Crystal, System, Theory, Remark, Result
clean CoSi₂(111) (Si-Co-Si trilayer at the surface) after uptake of 0.9 I/nm², "reaction I(g) → I(surface), simulation cell with a 1.10 nm² cross-section parallel to the surface", rev-vdW-DF2//r2SCAN+rVV10, not checked against measurements, mean differential reaction energy over the range from zero to this coverage -2.57 eV
"Ge(111), with one H on each top Ge atom, after adsorbing 4.8 H per nm²", "reaction 1/2 H2(g) → H(surface), 1.25 nm² cell", rev-vdW-DF2//r2SCAN+rVV10, "r2SCAN+rVV10 missed its lab check on metals; a rebuilt layer, which a real surface needn't reach", mean differential reaction energy over the range from zero to this coverage 0.25 eV; mean reaction energy between 3.2 nm⁻² and this coverage 0.15 eV
"H-adsorbed Nb(110) (θ = 4.3 H/nm², initially adsorbate-free surface)", "reaction 1/2 H2(g) → H(surface), simulation cell with a 0.92 nm² cross-section parallel to the surface", rev-vdW-DF2//r2SCAN+rVV10, r2SCAN+rVV10 missed its lab check, mean differential reaction energy over the range from zero to this coverage -0.95 eV; mean reaction energy between 3.3 nm⁻² and this coverage -0.95 eV
"initially bare rutile GeO2(110), after replacing 3.7 O per nm² by S", "reaction O(surface) + H2S(g) → S(surface) + H2O(g), simulation cell with a 1.07 nm² cross-section parallel to the surface", r2SCAN+rVV10, "not checked against measurements; a rebuilt layer, which a real surface needn't reach; sensitive to the slab's thickness", mean differential reaction energy over the range from zero to this coverage 0.20 eV; mean reaction energy between 2.8 nm⁻² and this coverage 0.40 eV
"I-covered Si(100) at 1.7 I atoms/nm², starting from the clean p(2×2) buckled-dimer surface", "reaction 1/2 I2(g) → I(surface), simulation cell with a 1.18 nm² cross-section parallel to the surface", (RPA+rSE)@PBEsol//r2SCAN+rVV10, r2SCAN+rVV10 missed its lab check on metals, mean differential reaction energy over the range from zero to this coverage -1.95 eV
"F-adsorbed Rh(100) (θ = 0.9 F/nm², initially adsorbate-free surface)", "reaction 1/2 F2(g) → F(surface), simulation cell with a 1.15 nm² cross-section parallel to the surface", rev-vdW-DF2//r2SCAN+rVV10, r2SCAN+rVV10 missed its lab check, mean differential reaction energy over the range from zero to this coverage -2.83 eV
"H-covered GaAs(110) at a coverage of 3.0 H atoms/nm², starting from the clean surface", "reaction H(g) → H(surface), simulation cell with a 1.35 nm² cross-section parallel to the surface", RPBE//r2SCAN+rVV10, r2SCAN+rVV10 missed its lab check on metals, mean differential reaction energy over the range from zero to this coverage -2.23 eV
"HF/hydroxylated m-ZrO₂(001), θ(HF) = 7.5 nm⁻², bridging OH before adsorption 7.5 nm⁻²", "reaction HF(g) → HF(surface, split or whole), simulation cell with a 1.07 nm² cross-section parallel to the surface", (RPA+rSE)@PBEsol//r2SCAN+rVV10, "not checked against measurements; a rebuilt layer, which a real surface needn't reach; rSE may overbind here", mean differential reaction energy over the range from zero to this coverage -1.50 eV
"initially bare monoclinic WO3(001), after replacing 5.5 O per nm² by 2 F each", "reaction O(surface) + 2 HF(g) → 2 F(surface) + H2O(g), 1.08 nm² cell", rev-vdW-DF2//r2SCAN+rVV10, "not checked against measurements; a rebuilt layer, which a real surface needn't reach", mean differential reaction energy over the range from zero to this coverage -0.56 eV; mean reaction energy between 3.7 nm⁻² and this coverage -0.18 eV
"F-adsorbed W(100) (θ = 20.0 F/nm², initially adsorbate-free surface)", "reaction F(g) → F(surface), simulation cell with a 0.80 nm² cross-section parallel to the surface", r2SCAN+rVV10, "this method missed its lab check; a rebuilt layer, which a real surface needn't reach; r2SCAN+rVV10's magnetism here may be an artefact", mean differential reaction energy over the range from zero to this coverage -4.96 eV
initially unpassivated 4H-SiC(112̄0) with 7.5 nm⁻² adsorbed I, "reaction I(g) → I(surface), simulation cell with a 1.07 nm² cross-section parallel to the surface", HSE06//r2SCAN+rVV10, r2SCAN+rVV10 missed its lab check on metals, mean differential reaction energy over the range from zero to this coverage -1.89 eV
"initially bare Ir(100), after adsorbing 13.6 F per nm²", "reaction 1/2 F2(g) → F(surface), 1.18 nm² cell", r2SCAN+rVV10, this method missed its lab check, mean differential reaction energy over the range from zero to this coverage -2.72 eV; mean reaction energy between 10.2 nm⁻² and this coverage -2.33 eV
"Br-adsorbed Mo(100) (θ = 7.6 Br/nm², initially adsorbate-free surface)", "reaction 1/2 Br2(g) → Br(surface), simulation cell with a 0.79 nm² cross-section parallel to the surface", r2SCAN+rVV10, this method missed its lab check; r2SCAN+rVV10's magnetism here may be an artefact, mean differential reaction energy over the range from zero to this coverage -3.04 eV; mean reaction energy between 5.1 nm⁻² and this coverage -2.62 eV
"initially bare Si0.5Ge0.5(100), with buckled dimers (p(2×2)), after adsorbing 19.6 O per nm²", "reaction O(g) → O(surface), 1.23 nm² cell", HSE06//r2SCAN+rVV10, "r2SCAN+rVV10 missed its lab check on metals; a rebuilt layer, which a real surface needn't reach; one random arrangement of the alloy", mean differential reaction energy over the range from zero to this coverage -6.61 eV
"initially bare hexagonal La2O3(0001), after replacing 5.8 O per nm² by 2 Br each", "reaction O(surface) + 2 HBr(g) → 2 Br(surface) + H2O(g), 1.20 nm² cell", r2SCAN+rVV10, "not checked against measurements; a rebuilt layer, which a real surface needn't reach", mean differential reaction energy over the range from zero to this coverage -3.03 eV; mean reaction energy between 3.3 nm⁻² and this coverage -3.00 eV
"initially bare NiSi(010), in the setting Pnma, whose b is the shortest axis, after adsorbing 3.5 O per nm²", "reaction O(g) → O(surface), 1.13 nm² cell", RPBE//r2SCAN+rVV10, "not checked against measurements; a rebuilt layer, which a real surface needn't reach; the starting surface has a lower form", mean differential reaction energy over the range from zero to this coverage -6.15 eV